First-principles data

Crystal & Space group & System & Functional & E_vac − E_F [eV] \\
\hline
AcAl2 & I41/amd & (101) face & r²SCAN & 2.8 \\